Computed values

Compound & Symmetry & Case & Functional & Result \\
\hline
Pt2Pd3Ge2Si3 & P3m1 & on the lattice of Pt2Ni3Ge2Si3 & DFT-PBEsol & mean distance to the closest neighbouring atom 2.405 angstrom; mean distance between the Pd site and its first-shell neighbors 2.507 angstrom \\
Cs2S3 & Cmc21 & +3.6% shear strain between [010] and [001] & DFT-r2SCAN & mean distance to the closest neighbouring atom 2.630 angstrom; shortest center-to-vertex distance in the S coordination polyhedron 2.081 angstrom; longest center-to-vertex distance in the S coordination polyhedron 2.082 angstrom \\
ordered Sn₀.₄Si₀.₆C & R3m & (101̄0)-plane biaxial strain: +3%, cell clamped out of plane & DFT-PBEsol & mean distance to the closest neighbouring atom 1.961 angstrom; shortest center-to-vertex distance in the Si coordination polyhedron 1.887 angstrom; longest center-to-vertex distance in the Si coordination polyhedron 2.033 angstrom \\
In2GaAs3 & Cc & +4.5% shear strain between [001] and [010] & DFT-PBE & mean distance to the closest neighbouring atom 2.554 angstrom; shortest center-to-vertex distance in the Ga coordination polyhedron 2.489 angstrom; longest center-to-vertex distance in the Ga coordination polyhedron 2.537 angstrom \\
Mg2SnO4 & Fd-3m & on the lattice of Mg2GeO4 & DFT-PBEsol & mean distance to the closest neighbouring atom 1.942 angstrom; average Sn-site bond length (4 nearest neighbors) 1.922 angstrom \\
ReMo & R3̄m & lattice fixed to that of MoMn & DFT-PBE & mean distance to the closest neighbouring atom 2.647 angstrom; average Re-site bond length (12 nearest neighbors) 2.710 angstrom \\
stannite-type CZGSe & - & (001)-plane biaxial strain: +3%, cell clamped out of plane & DFT-PBEsol & mean distance to the closest neighbouring atom 2.436 angstrom; shortest center-to-vertex distance in the Ge coordination polyhedron 2.464 angstrom; longest center-to-vertex distance in the Ge coordination polyhedron 2.464 angstrom \\
ordered Ba₀.₅Ca₀.₅TiO₃ & P4mm & (001)-plane biaxial strain: +2%, cell clamped out of plane & DFT-PBE & mean distance to the closest neighbouring atom 2.034 angstrom; shortest center-to-vertex distance in the Ca coordination polyhedron 2.375 angstrom; longest center-to-vertex distance in the Ca coordination polyhedron 2.375 angstrom \\
PtTiS₄ & P2/m & lattice fixed to that of ZrPtS₄ & rev-vdW-DF2 & mean distance to the closest neighbouring atom 2.431 angstrom; average Ti-site bond length (6 nearest neighbors) 2.464 angstrom \\
SnZnO2 & P3m1 & on the lattice of CdZnO2 & DFT-PBE & mean distance to the closest neighbouring atom 2.049 angstrom; average Sn-site bond length (4 nearest neighbors) 2.286 angstrom \\
CuAuNb₂Si₄ & P4̄m2 & lattice fixed to that of Zr₂AuCuSi₄ & DFT-PBEsol & mean distance to the closest neighbouring atom 2.633 angstrom; average Nb-site bond length (12 nearest neighbors) 2.886 angstrom \\
PtNiF₆ & R3̄ & (0001)-plane biaxial strain: +1.5%, cell clamped out of plane & DFT (LDA) & mean distance to the closest neighbouring atom 1.933 angstrom; shortest center-to-vertex distance in the Ni coordination polyhedron 1.931 angstrom; longest center-to-vertex distance in the Ni coordination polyhedron 1.931 angstrom \\
SnSb & Fm-3m & on the lattice of SnAs & DFT-PBE & mean distance to the closest neighbouring atom 2.903 angstrom; average Sb-site bond length (6 nearest neighbors) 2.903 angstrom \\
ZnSn₂O₃ & - & ultrathin sheet, +2% equibiaxial in-plane strain & DFT-PBE & mean distance to the closest neighbouring atom 2.127 angstrom; vertical height h between the lowest and highest atoms 2.820 angstrom; shortest center-to-vertex distance in the Zn coordination polyhedron 1.985 angstrom; longest center-to-vertex distance in the Zn coordination polyhedron 2.062 angstrom \\
ReV₂WS₈ & P6̄m2 & lattice fixed to that of WMo₂ReS₈ & PBE+D3(BJ) & mean distance to the closest neighbouring atom 2.372 angstrom; average V-site bond length (6 nearest neighbors) 2.345 angstrom \\
ordered Sn₀.₅Ge₁.₅SiN₄ & Imm2 & (001)-plane biaxial strain: +2%, cell clamped out of plane & DFT-PBEsol & mean distance to the closest neighbouring atom 1.941 angstrom; shortest center-to-vertex distance in the Si coordination polyhedron 1.883 angstrom; longest center-to-vertex distance in the Si coordination polyhedron 2.003 angstrom \\
CaLiP & P6̄2m & (0001)-plane biaxial strain: +2%, cell clamped out of plane & DFT-PBEsol & mean distance to the closest neighbouring atom 2.769 angstrom; shortest center-to-vertex distance in the Li coordination polyhedron 2.641 angstrom; longest center-to-vertex distance in the Li coordination polyhedron 3.289 angstrom \\
Ag6InSn & P4/mmm & +2% biaxial strain in the (100) plane, other dimensions held & DFT-PBE & mean distance to the closest neighbouring atom 3.025 angstrom; shortest center-to-vertex distance in the In coordination polyhedron 3.022 angstrom; longest center-to-vertex distance in the In coordination polyhedron 3.052 angstrom \\
cupric fluoride & - & ultrathin sheet, +2.4% equibiaxial in-plane strain & DFT-r2SCAN & mean distance to the closest neighbouring atom 1.911 angstrom; vertical height h between the lowest and highest atoms 1.813 angstrom; shortest center-to-vertex distance in the F coordination polyhedron 1.911 angstrom; longest center-to-vertex distance in the F coordination polyhedron 1.929 angstrom \\
MgMn6Sn6 & P6/mmm & -1.5% biaxial strain in the (0001) plane, other dimensions held & DFT-PBEsol & mean distance to the closest neighbouring atom 2.678 angstrom; shortest center-to-vertex distance in the Mn coordination polyhedron 2.641 angstrom; longest center-to-vertex distance in the Mn coordination polyhedron 2.719 angstrom \\
ordered AlP₀.₃₇₅As₀.₆₂₅ & Pm & under uniaxial strain of -3.6% in the [001] direction, other dimensions fixed & DFT-PBEsol & mean distance to the closest neighbouring atom 2.372 angstrom; shortest center-to-vertex distance in the Al coordination polyhedron 2.325 angstrom; longest center-to-vertex distance in the Al coordination polyhedron 2.433 angstrom \\
FeCdSe₂ & Cm & shear strain of +1.5% between the [001] and [010] directions & DFT-PBEsol & mean distance to the closest neighbouring atom 2.446 angstrom; shortest center-to-vertex distance in the Se coordination polyhedron 2.392 angstrom; longest center-to-vertex distance in the Se coordination polyhedron 2.624 angstrom \\
ordered In₀.₅Ga₀.₅P₀.₅Sb₀.₅ & Pmm2 & lattice fixed to that of InGaAsSb & DFT-PBE & mean distance to the closest neighbouring atom 2.615 angstrom; average P-site bond length (4 nearest neighbors) 2.602 angstrom \\
Al₂AsBi & P3m1 & lattice fixed to that of Al₂AsSb & DFT-PBE & mean distance to the closest neighbouring atom 2.529 angstrom; average Bi-site bond length (4 nearest neighbors) 2.673 angstrom \\